Computed values

formula & space group & theory & result \\
\hline
Cs2CdBr4 & Pnma & r²SCAN+rVV10 & net magnetic moment 0.00 μB per atom \\
GdBa$_{2}$KTe$_{4}$ & I4/mmm & r²SCAN+rVV10 & volume 39.4 Å³ per atom \\